First-principles data

- intermetallic NiZn2Al6 (P-62m, hexagonal), (10-10) face, 11.9 Å film: MACE-MPA-0 (machine-learned potential) surface energy 0.79 J/m²
- intermetallic Ba2MgBi2 (Cmc2_1, orthorhombic), (110) face, 19.2 Å film: r2SCAN+SOC (remark: doubtful: it includes the strain energy of another functional's geometry) surface energy 0.65 J/m²
- yttrium silver sulfide YAgS2 (P3m1, trigonal), (11-20) face, 4.0 Å film: HSE06 surface energy 0.48 J/m²
- L21 HfNi2Ga, (110) face, 6.4 Å film: PBEsol surface energy 1.87 J/m²
- intermetallic LaZnAl (Imm2, orthorhombic), (100) face, 4.6 Å film: PBEsol surface energy 1.21 J/m²
- barium gallium germanide Ba3Ga2Ge2 (Immm, orthorhombic), (010) face, 10.0 Å film: PET-OMat-S (machine-learned potential) surface energy 0.53 J/m²
- calcium scandium selenide CaScSe2 (R-3m, rhombohedral), (10-10) face, 3.4 Å film: r²SCAN surface energy 0.96 J/m²
- intermetallic NbRh (Pmma, orthorhombic), (100) face, 6.8 Å film: HSE06 (remark: doubtful: it includes the strain energy of another functional's geometry) surface energy 2.49 J/m²
- Cd3ZnSe3Te (Cm), (010) surface, 8.6 Å film: r²SCAN surface energy 0.27 J/m²
- vanadium(III) oxyfluoride (P4_12_12, tetragonal), (001) face, 6.1 Å film: WC (remark: doubtful: it includes the strain energy of another functional's geometry) surface energy 1.23 J/m²
- Ba3Sr3Ca (P63/m), (0001) surface, 13.7 Å film: vdW-DF-cx (remark: doubtful: it includes the strain energy of another functional's geometry) surface energy 0.53 J/m²
- intermetallic Au2Cu3InSn6 (R-3, rhombohedral), (11-20) face, 3.7 Å film: HSE06 (remark: doubtful: it includes the strain energy of another functional's geometry) surface energy 0.50 J/m²
- TiAlV2C4 (C2/m), (010) surface, 7.4 Å film: LDA (remark: doubtful: it includes the strain energy of another functional's geometry) surface energy 3.61 J/m²
- cesium platinum mercury bromide Cs2PtHgBr6 (I4/mmm, tetragonal), (100) face, 11.7 Å film: r²SCAN surface energy 0.16 J/m²
- barium magnesium iron hydride BaMg2FeH8 (P-3m1, trigonal), (10-10) face, 7.8 Å film: MS2 (remark: doubtful: it includes the strain energy of another functional's geometry) surface energy 0.48 J/m²
- intermetallic Ba2Au3 (R-3m, rhombohedral), (10-11) face, 12.2 Å film: PBEsol+D3 (remark: doubtful: it includes the strain energy of another functional's geometry) surface energy 0.87 J/m²
- lanthanum yttrium selenide La4YSe5 (I4/mmm, tetragonal), (110) face, 11.9 Å film: LDA (remark: doubtful: it includes the strain energy of another functional's geometry) surface energy 0.69 J/m²
- intermetallic Ti2Fe (I4/mmm, tetragonal), (110) face, 8.3 Å film: MACE-MPA-0 (machine-learned potential) surface energy 1.92 J/m²
- intermetallic CoAgCu4 (P4mm, tetragonal), (110) face, 3.7 Å film: r²SCAN surface energy 1.56 J/m²
- intermetallic Ca2PdAl3 (P6_3/mmc, hexagonal), (10-10) face, 14.5 Å film: PET-OMAD-S (machine-learned potential) surface energy 0.86 J/m²
- intermetallic IrPt8 (I4/mmm, tetragonal), (110) face, 5.9 Å film: r2SCAN+SOC (remark: doubtful: it includes the strain energy of another functional's geometry) surface energy 1.98 J/m²
- CaLa2Pd2 (P4/mbm), (101) surface, 12.7 Å film: PET-OMAD-S (machine-learned potential) surface energy 0.92 J/m²
- InAl4N2P3 (R3m), (11-20) surface, 5.5 Å film: r²SCAN surface energy 0.93 J/m²
- ordered W0.5Mo0.5 (P4/nmm, tetragonal), (100) face, 6.7 Å film: EAM (force field) surface energy 2.37 J/m²
- intermetallic Pd2PtSn2 (Cmc2_1, orthorhombic), (100) face, 4.3 Å film: HSE06 (remark: doubtful: it includes the strain energy of another functional's geometry) surface energy 1.18 J/m²
- YSc5P6 (C2/m), (010) surface, 16.9 Å film: vdW-DF (remark: doubtful: it includes the strain energy of another functional's geometry) surface energy 1.59 J/m²
- calcium tin oxide Ca6Sn2O (P-3m1, trigonal), (10-11) face, 12.3 Å film: HSE06 (remark: doubtful: it includes the strain energy of another functional's geometry) surface energy 0.78 J/m²
- silver(II) sulfate (I-4, tetragonal), (100) face, 8.8 Å film: LDA surface energy 0.31 J/m²
- intermetallic Au5Ag6Ga (Immm, orthorhombic), (001) face, 11.9 Å film: r²SCAN surface energy 1.01 J/m²
- intermetallic Sc2Ir3Ga (P-3m1, trigonal), (10-10) face, 11.5 Å film: r²SCAN surface energy 2.27 J/m²
- barium molybdenum selenide BaMo3Se3 (P6_3/m, hexagonal), (0001) face, 11.2 Å film: HISS (remark: doubtful: it includes the strain energy of another functional's geometry) surface energy 0.94 J/m²
- tungsten dinitride (P6_422, hexagonal), (11-20) face, 6.8 Å film: MACE-MPA-0 (machine-learned potential) surface energy 2.21 J/m²